DFT (r2SCAN) predicts that an H atom (neighbours In at 1.89 Å (which has 4 O), In at 2.13 Å (5 O); nearest O at 2.48 and 2.48 Å) at an O vacancy holding one H (charge -1; as H on metal; the missing O was bonded to 3 In and 1 Ga; nearest metals In at 1.8 Å, Ga at 1.9 Å, In at 2.4 Å, In at 2.8 Å and In at 3.4 Å) in amorphous In-Ga-Zn-O (In:Ga:Zn = 10:1:1) (remark: such values missed their lab check, which had only other elements; a learned potential made the glass; it may ionize in a larger cell; metals trap two of the electrons, and in HSE06 such forms are almost never as stable as charge +1) has a quadrupole coupling C_Q of ²H of 0.033 MHz and a field-gradient asymmetry η of 0.56.
LAK on r2SCAN geometries gives an H atom (neighbours Ga at 1.55 Å (which has 3 O); nearest O at 2.48 and 2.69 Å) at an O vacancy holding two H (charge 0; as two H on metals; the missing O was bonded to 3 Ga; nearest metals Ga at 1.9 Å, Ga at 2.3 Å, Ga at 2.7 Å, Ga at 3.0 Å and Ga at 3.3 Å) in amorphous In-Ga mixed oxide with a molar In-to-Ga ratio of 1:2 (remark: such values missed their lab check, which had only other elements; a learned potential made the glass; includes a lasting rearrangement of the glass) a quadrupole coupling C_Q of ²H of 0.083 MHz and a field-gradient asymmetry η of 0.05.
DFT (r2SCAN) predicts that an H atom (of a hydroxyl; nearest O at 0.975 and 2.03 Å; its O has In at 2.10 Å (which has 5 O), Zn at 2.14 Å (4 O), Zn at 2.23 Å (4 O)) at interstitial H (charge +1; as a hydroxyl; nearest metals Zn at 2.3 Å, Zn at 2.6 Å, In at 2.7 Å, Ga at 2.7 Å and Zn at 2.7 Å) in a-InGaZnO₄ obtained at a quenching rate of 270 K ps⁻¹ (remark: such values missed their lab check, which had only other elements; a learned potential made the glass) has a quadrupole coupling C_Q of ²H of 0.266 MHz and a field-gradient asymmetry η of 0.06.
HSE06 on r2SCAN geometries predicts that an H atom (neighbours In at 1.86 Å (which has 4 O), In at 2.02 Å (5 O); nearest O at 2.47 and 2.57 Å) at interstitial H (charge -1; as H on metal; nearest metals In at 1.9 Å, In at 2.0 Å, In at 2.7 Å, In at 2.9 Å and In at 3.5 Å) in amorphous In-Ga-Zn-O (In:Ga:Zn = 4:1:1) (remark: such values missed their lab check, which had only other elements; a learned potential made the glass; usually not the lowest form at this charge) has a quadrupole coupling C_Q of ²H of 0.038 MHz and a field-gradient asymmetry η of 0.80.
DFT (r2SCAN) predicts that an H atom (of a hydroxyl; nearest O at 0.986 and 1.67 Å; its O has Zn at 2.00 Å (which has 4 O), Zn at 2.03 Å (4 O), Zn at 2.11 Å (4 O)) at interstitial H (charge -1; as a hydroxyl; nearest metals Zn at 2.4 Å, Zn at 2.5 Å, Zn at 2.5 Å, Ga at 2.5 Å and Zn at 2.9 Å) in amorphous In-Ga-Zn-O (In:Ga:Zn = 1:1:2) (remark: such values missed their lab check, which had only other elements; a learned potential made the glass; it may ionize in a larger cell; metals trap two of the electrons, and in HSE06 such forms are almost never as stable as charge +1) has a quadrupole coupling C_Q of ²H of 0.222 MHz and a field-gradient asymmetry η of 0.04.
LAK on r2SCAN geometries gives an H atom (neighbours Ga at 1.59 Å (which has 4 O); nearest O at 2.52 and 2.62 Å) at an O vacancy holding one H (charge +1; as H on metal; the missing O was bonded to 1 In and 2 Ga; nearest metals Ga at 2.0 Å, In at 2.1 Å, Ga at 2.2 Å, Ga at 3.1 Å and In at 3.6 Å) in amorphous In-Ga-Zn oxide (In:Ga:Zn = 1:4:1) (remark: such values missed their lab check, which had only other elements; a learned potential made the glass) a quadrupole coupling C_Q of ²H of 0.074 MHz and a field-gradient asymmetry η of 0.09.
HSE06 on r2SCAN geometries predicts that an H atom (neighbours Ga at 1.53 Å (which has 3 O), Zn at 2.17 Å (5 O); nearest O at 2.43 and 2.62 Å) at interstitial H (charge -1; as H on metal; nearest metals Ga at 1.5 Å, Zn at 2.2 Å, Ga at 2.7 Å, Ga at 3.0 Å and Ga at 3.3 Å) in amorphous Ga-Zn oxide (Ga:Zn = 5:1) (remark: such values missed their lab check, which had only other elements; a learned potential made the glass; usually not the lowest form at this charge; includes a lasting rearrangement of the glass) has a quadrupole coupling C_Q of ²H of 0.086 MHz and a field-gradient asymmetry η of 0.11.
DFT (r2SCAN) predicts that an H atom (of a hydroxyl; nearest O at 0.987 and 1.90 Å; its O has Ga at 1.92 Å (which has 4 O), Zn at 2.11 Å (5 O), Zn at 2.19 Å (4 O)) at interstitial H (charge -1; as a hydroxyl; nearest metals Ga at 2.5 Å, Zn at 2.6 Å, Zn at 2.6 Å, Zn at 2.9 Å and Ga at 2.9 Å) in amorphous In-Ga-Zn-O (In:Ga:Zn = 1:1:4) (remark: such values missed their lab check, which had only other elements; a learned potential made the glass; it may ionize in a larger cell; metals trap two of the electrons, and in HSE06 such forms are almost never as stable as charge +1) has a quadrupole coupling C_Q of ²H of 0.229 MHz and a field-gradient asymmetry η of 0.04.
HSE06 on r2SCAN geometries predicts that an H atom (of a hydroxyl; nearest O at 0.972 and 2.36 Å; its O has In at 2.17 Å (which has 6 O), In at 2.21 Å (6 O), In at 2.63 Å (5 O)) at an O vacancy with two H 2.2 and 4.7 Å away (charge +2; as one H on metal and a hydroxyl; the missing O was bonded to 2 In, 1 Ga and 1 Zn; the metals nearest to the vacant site are Zn at 2.0 Å, Ga at 2.1 Å, In at 2.5 Å, In at 2.9 Å and Ga at 3.2 Å) in amorphous In-Ga-Zn oxide (In:Ga:Zn = 1:2:1) (remark: such values missed their lab check, which had only other elements; a learned potential made the glass) has a quadrupole coupling C_Q of ²H of 0.284 MHz and a field-gradient asymmetry η of 0.02.
LAK on r2SCAN geometries gives an H atom (neighbours In at 1.81 Å (which has 4 O), In at 2.15 Å (5 O); nearest O at 2.58 and 2.64 Å) at an O vacancy holding one H (charge +1; as H on metal; the missing O was bonded to 3 In; nearest metals In at 2.0 Å, In at 2.3 Å, In at 2.4 Å, In at 3.1 Å and In at 3.2 Å) in amorphous In-Zn mixed oxide with a molar In-to-Zn ratio of 2:1 (remark: such values missed their lab check, which had only other elements; a learned potential made the glass; the structure isn't a minimum in HSE06) a quadrupole coupling C_Q of ²H of 0.043 MHz and a field-gradient asymmetry η of 0.63.
HSE06 on r2SCAN geometries predicts that an H atom (neighbours Zn at 1.63 Å (which has 3 O), Zn at 1.79 Å (3 O); nearest O at 2.55 and 2.68 Å) at an O vacancy holding one H (charge -1; as H on metal; the missing O was bonded to 4 Zn; nearest metals Zn at 1.6 Å, Zn at 1.8 Å, Zn at 1.8 Å, Zn at 2.3 Å and Zn at 3.1 Å) in amorphous In-Ga-Zn-O (In:Ga:Zn = 1:3:6) (remark: such values missed their lab check, which had only other elements; a learned potential made the glass; metals trap two of the electrons, and in HSE06 such forms are almost never as stable as charge +1) has a quadrupole coupling C_Q of ²H of 0.070 MHz and a field-gradient asymmetry η of 0.29.
DFT (r2SCAN) predicts that an H atom (of a hydroxyl; nearest O at 0.978 and 2.13 Å; its O has In at 2.05 Å (which has 4 O), In at 2.18 Å (6 O)) at interstitial H (charge -1; as a hydroxyl; nearest metals In at 2.7 Å, In at 2.7 Å, In at 2.9 Å, In at 3.3 Å and In at 3.3 Å) in amorphous In-Zn oxide (In:Zn = 5:1) (remark: such values missed their lab check, which had only other elements; a learned potential made the glass; metals trap two of the electrons, and in HSE06 such forms are almost never as stable as charge +1; includes a lasting rearrangement of the glass) has a quadrupole coupling C_Q of ²H of 0.260 MHz and a field-gradient asymmetry η of 0.07.
LAK on r2SCAN geometries predicts that an H atom (neighbours Ga at 1.59 Å (which has 4 O), Zn at 2.00 Å (2 O); nearest O at 2.38 and 2.50 Å) at an O vacancy holding one H (charge -1; as H on metal; the missing O was bonded to 1 In, 1 Ga and 1 Zn; nearest metals Zn at 1.5 Å, Ga at 1.8 Å, In at 2.0 Å, Ga at 2.7 Å and Zn at 3.5 Å) in amorphous In-Ga-Zn-O (In:Ga:Zn = 2:1:1) (remark: such values missed their lab check, which had only other elements; a learned potential made the glass; the structure isn't a minimum in HSE06; it may ionize in a larger cell; metals trap two of the electrons, and in HSE06 such forms are almost never as stable as charge +1) has a quadrupole coupling C_Q of ²H of 0.081 MHz and a field-gradient asymmetry η of 0.02.
LAK on r2SCAN geometries gives an H atom (neighbours Ga at 1.61 Å (which has 3 O), In at 2.26 Å (5 O); nearest O at 2.65 and 2.67 Å) at an O vacancy holding one H (charge +1; as H on metal; the missing O was bonded to 3 In and 1 Ga; nearest metals Ga at 1.9 Å, In at 2.3 Å, In at 2.6 Å, In at 2.7 Å and Ga at 3.6 Å) in amorphous In-Ga mixed oxide with a molar In-to-Ga ratio of 1:1 (remark: such values missed their lab check, which had only other elements; a learned potential made the glass) a quadrupole coupling C_Q of ²H of 0.070 MHz and a field-gradient asymmetry η of 0.16.
LAK on r2SCAN geometries gives an H atom (of a hydroxyl; nearest O at 0.990 and 1.90 Å; its O has Ga at 1.95 Å (which has 4 O), In at 2.20 Å (5 O), In at 2.35 Å (6 O)) at interstitial H (charge +1; as a hydroxyl; nearest metals Ga at 2.4 Å, In at 2.5 Å, In at 2.8 Å, In at 2.9 Å and In at 3.0 Å) in amorphous In-Ga-Zn-O (In:Ga:Zn = 3:2:1) (remark: such values missed their lab check, which had only other elements; a learned potential made the glass) a quadrupole coupling C_Q of ²H of 0.223 MHz and a field-gradient asymmetry η of 0.07.
HSE06 on r2SCAN geometries gives an H atom (neighbours Ga at 1.62 Å (which has 4 O), Zn at 1.93 Å (4 O); nearest O at 2.43 and 2.44 Å) at an O vacancy holding two H (charge 0; as two H on metals; the missing O was bonded to 2 Ga and 2 Zn; nearest metals Ga at 2.2 Å, Ga at 2.4 Å, Zn at 2.5 Å, Zn at 2.6 Å and Ga at 3.6 Å) in amorphous Ga-Zn mixed oxide with a molar Ga-to-Zn ratio of 2:1 (remark: such values missed their lab check, which had only other elements; a learned potential made the glass) a quadrupole coupling C_Q of ²H of 0.069 MHz and a field-gradient asymmetry η of 0.22.
LAK on r2SCAN geometries predicts that an H atom (neighbours Ga at 1.74 Å (which has 4 O), Ga at 1.77 Å (4 O); nearest O at 2.41 and 2.42 Å) at an O vacancy with two H 4.2 and 7.2 Å away (charge +2; as one H on metal and a hydroxyl; the missing O was bonded to 3 Ga; the metals nearest to the vacant site are Ga at 1.9 Å, Ga at 2.2 Å, Ga at 2.3 Å, Ga at 3.0 Å and Ga at 3.0 Å) in amorphous In-Ga mixed oxide with a molar In-to-Ga ratio of 1:5 (remark: such values missed their lab check, which had only other elements; a learned potential made the glass) has a quadrupole coupling C_Q of ²H of -0.042 MHz and a field-gradient asymmetry η of 0.89.
LAK on r2SCAN geometries predicts that an H atom (of a hydroxyl; nearest O at 0.985 and 1.91 Å; its O has In at 2.17 Å (which has 5 O), Zn at 2.18 Å (5 O), In at 2.36 Å (5 O)) at interstitial H (charge -1; as a hydroxyl; nearest metals Zn at 2.5 Å, Zn at 2.5 Å, In at 2.6 Å, In at 2.9 Å and In at 3.1 Å) in amorphous In-Zn mixed oxide with a molar In-to-Zn ratio of 1:1 (remark: such values missed their lab check, which had only other elements; a learned potential made the glass; it may ionize in a larger cell; metals trap two of the electrons, and in HSE06 such forms are almost never as stable as charge +1; includes a lasting rearrangement of the glass) has a quadrupole coupling C_Q of ²H of 0.238 MHz and a field-gradient asymmetry η of 0.03.
LAK on r2SCAN geometries predicts that an H atom (neighbours Zn at 1.64 Å (which has 3 O), In at 2.03 Å (4 O); nearest O at 2.68 and 2.77 Å) at an O vacancy holding one H (charge -1; as H on metal; the missing O was bonded to 2 In and 2 Zn; nearest metals In at 1.7 Å, In at 2.1 Å, Zn at 2.3 Å, Zn at 2.3 Å and In at 3.2 Å) in amorphous In-Ga-Zn-O (In:Ga:Zn = 4:2:3) (remark: such values missed their lab check, which had only other elements; a learned potential made the glass; metals trap two of the electrons, and in HSE06 such forms are almost never as stable as charge +1) has a quadrupole coupling C_Q of ²H of 0.066 MHz and a field-gradient asymmetry η of 0.14.
HSE06 on r2SCAN geometries gives an H atom (neighbours In at 1.83 Å (which has 5 O), In at 1.96 Å (5 O); nearest O at 2.52 and 2.53 Å) at an O vacancy with one H 3.3 Å away (charge -1; as H on metal; the missing O was bonded to 3 In; the metals nearest to the vacant site are In at 1.4 Å, In at 1.9 Å, In at 2.3 Å, In at 3.1 Å and In at 3.8 Å) in am-In₂O₃ (remark: such values missed their lab check, which had only other elements; a learned potential made the glass; metals trap two of the electrons, and in HSE06 such forms are almost never as stable as charge +1) a quadrupole coupling C_Q of ²H of 0.065 MHz and a field-gradient asymmetry η of 0.23.
LAK on r2SCAN geometries gives an H atom (neighbours Zn at 1.69 Å (which has 4 O), Zn at 1.71 Å (3 O), Zn at 2.15 Å (4 O); nearest O at 2.67 and 2.73 Å) at an O vacancy holding one H (charge +1; as H on metal; the missing O was bonded to 1 In and 3 Zn; nearest metals Zn at 1.7 Å, Zn at 2.0 Å, Zn at 2.3 Å, In at 2.8 Å and In at 3.1 Å) in amorphous In-Zn mixed oxide with a molar In-to-Zn ratio of 1:2 (remark: such values missed their lab check, which had only other elements; a learned potential made the glass; includes a lasting rearrangement of the glass; the sign means little, as η is near 1) a quadrupole coupling C_Q of ²H of -0.044 MHz and a field-gradient asymmetry η of 0.94.
HSE06 on r2SCAN geometries gives an H atom (neighbours Zn at 1.63 Å (which has 3 O), Zn at 1.87 Å (3 O); nearest O at 2.49 and 2.70 Å) at an O vacancy holding one H (charge -1; as H on metal; the missing O was bonded to 1 Ga and 2 Zn; nearest metals Ga at 1.5 Å, Zn at 1.5 Å, Zn at 1.9 Å, Zn at 3.1 Å and Zn at 3.2 Å) in amorphous Ga-Zn mixed oxide with a molar Ga-to-Zn ratio of 1:5 (remark: such values missed their lab check, which had only other elements; a learned potential made the glass; it may ionize in a larger cell; metals trap two of the electrons, and in HSE06 such forms are almost never as stable as charge +1) a quadrupole coupling C_Q of ²H of 0.047 MHz and a field-gradient asymmetry η of 0.58.
LAK on r2SCAN geometries gives an H atom (neighbours Zn at 1.74 Å (which has 4 O), Zn at 1.96 Å (5 O), In at 2.44 Å (5 O); nearest O at 2.65 and 2.75 Å) at interstitial H (charge -1; as H on metal; nearest metals Zn at 1.7 Å, Zn at 2.0 Å, In at 2.4 Å, In at 2.8 Å and Ga at 3.6 Å) in amorphous In-Ga-Zn-O (In:Ga:Zn = 2:3:1) (remark: such values missed their lab check, which had only other elements; a learned potential made the glass; usually not the lowest form at this charge; includes a lasting rearrangement of the glass) a quadrupole coupling C_Q of ²H of 0.037 MHz and a field-gradient asymmetry η of 0.47.
LAK on r2SCAN geometries predicts that an H atom (of a hydroxyl; nearest O at 1.011 and 1.47 Å; its O has Ga at 1.99 Å (which has 5 O), Ga at 2.04 Å (5 O), Ga at 2.04 Å (5 O)) at interstitial H (charge -1; as a hydroxyl; nearest metals Ga at 2.4 Å, Ga at 2.5 Å, Ga at 2.6 Å, Ga at 2.6 Å and Ga at 2.9 Å) in am-Ga₂O₃ (remark: such values missed their lab check, which had only other elements; a learned potential made the glass; metals trap two of the electrons; includes a lasting rearrangement of the glass) has a quadrupole coupling C_Q of ²H of 0.158 MHz and a field-gradient asymmetry η of 0.10.
DFT (r2SCAN) predicts that an H atom (neighbours Ga at 1.66 Å (which has 3 O), Zn at 1.76 Å (3 O); nearest O at 2.64 and 2.77 Å) at an O vacancy holding one H (charge +1; as H on metal; the missing O was bonded to 1 Ga and 2 Zn; nearest metals Ga at 1.7 Å, Zn at 1.9 Å, Zn at 3.3 Å, Zn at 3.3 Å and Ga at 3.3 Å) in amorphous Ga-Zn mixed oxide with a molar Ga-to-Zn ratio of 1:2 (remark: such values missed their lab check, which had only other elements; a learned potential made the glass) has a quadrupole coupling C_Q of ²H of 0.080 MHz and a field-gradient asymmetry η of 0.12.
LAK on r2SCAN geometries predicts that an H atom (of a hydroxyl; nearest O at 0.970 and 2.19 Å; its O has Zn at 2.04 Å (which has 4 O), Zn at 2.22 Å (5 O), In at 2.52 Å (6 O)) at interstitial H (charge +1; as a hydroxyl; nearest metals Zn at 2.4 Å, Ga at 2.6 Å, Zn at 2.6 Å, Zn at 2.7 Å and In at 2.8 Å) in amorphous In-Ga-Zn-O (In:Ga:Zn = 5:1:6) (remark: such values missed their lab check, which had only other elements; a learned potential made the glass) has a quadrupole coupling C_Q of ²H of 0.289 MHz and a field-gradient asymmetry η of 0.03.
HSE06 on r2SCAN geometries gives an H atom (of a hydroxyl; nearest O at 0.986 and 2.05 Å; its O has Ga at 1.97 Å (which has 4 O), In at 2.34 Å (5 O), In at 2.64 Å (6 O)) at an O vacancy holding two H (charge +2; as one H on metal and a hydroxyl; the missing O was bonded to 2 In and 2 Ga; nearest metals Ga at 1.8 Å, In at 2.4 Å, Ga at 2.4 Å, In at 2.4 Å and Ga at 3.4 Å) in amorphous In-Ga oxide (In:Ga = 3:1) (remark: such values missed their lab check, which had only other elements; a learned potential made the glass) a quadrupole coupling C_Q of ²H of 0.238 MHz and a field-gradient asymmetry η of 0.06.
DFT (r2SCAN) gives an H atom (neighbours In at 1.95 Å (which has 5 O), In at 1.98 Å (5 O); nearest O at 2.59 and 2.63 Å) at an O vacancy holding one H (charge +1; as H on metal; the missing O was bonded to 3 In and 1 Zn; nearest metals In at 2.0 Å, In at 2.1 Å, Zn at 2.5 Å, In at 2.6 Å and Zn at 3.2 Å) in amorphous In-Ga-Zn oxide (In:Ga:Zn = 2:1:3) (remark: such values missed their lab check, which had only other elements; a learned potential made the glass) a quadrupole coupling C_Q of ²H of 0.055 MHz and a field-gradient asymmetry η of 0.07.
DFT (r2SCAN) predicts that an H atom (of a hydroxyl; nearest O at 0.992 and 1.64 Å; its O has Zn at 1.99 Å (which has 4 O), Zn at 2.01 Å (4 O), Zn at 2.18 Å (3 O)) at interstitial H (charge -1; as a hydroxyl; nearest metals Zn at 2.3 Å, Zn at 2.5 Å, Zn at 2.6 Å, Zn at 2.6 Å and Ga at 2.8 Å) in amorphous Ga-Zn mixed oxide with a molar Ga-to-Zn ratio of 1:1 (remark: such values missed their lab check, which had only other elements; a learned potential made the glass; metals trap two of the electrons) has a quadrupole coupling C_Q of ²H of 0.209 MHz and a field-gradient asymmetry η of 0.07.
LAK on r2SCAN geometries gives an H atom (of a hydroxyl; nearest O at 1.011 and 1.61 Å; its O has Zn at 2.03 Å (which has 4 O), In at 2.15 Å (6 O), In at 2.29 Å (6 O)) at interstitial H (charge +1; as a hydroxyl; nearest metals In at 2.6 Å, Zn at 2.7 Å, In at 2.7 Å, Ga at 2.7 Å and In at 3.0 Å) in amorphous In-Ga-Zn oxide (In:Ga:Zn = 2:1:2) (remark: such values missed their lab check, which had only other elements; a learned potential made the glass) a quadrupole coupling C_Q of ²H of 0.169 MHz and a field-gradient asymmetry η of 0.04.
HSE06 on r2SCAN geometries gives an H atom (neighbours Zn at 1.84 Å (which has 3 O), Zn at 1.88 Å (3 O), In at 2.08 Å (5 O); nearest O at 2.89 and 3.02 Å) at an O vacancy holding two H (charge +2; as one H on metal and a hydroxyl; the missing O was bonded to 1 In and 2 Zn; nearest metals Zn at 1.9 Å, Zn at 2.0 Å, In at 2.1 Å, In at 3.3 Å and Ga at 3.4 Å) in amorphous In-Ga-Zn oxide (In:Ga:Zn = 3:1:2) (remark: such values missed their lab check, which had only other elements; a learned potential made the glass) a quadrupole coupling C_Q of ²H of -0.032 MHz and a field-gradient asymmetry η of 0.44.
LAK on r2SCAN geometries gives an H atom (neighbours In at 1.84 Å (which has 5 O); nearest O at 2.74 and 2.79 Å; H at 2.05 Å) at an O vacancy holding two H (charge +2; as one H on metal and a hydroxyl; the missing O was bonded to 4 In; nearest metals In at 2.1 Å, In at 2.5 Å, In at 2.6 Å, In at 3.1 Å and In at 3.7 Å) in amorphous In-Ga-Zn-O (In:Ga:Zn = 3:1:1) (remark: such values missed their lab check, which had only other elements; a learned potential made the glass) a quadrupole coupling C_Q of ²H of 0.039 MHz and a field-gradient asymmetry η of 0.20.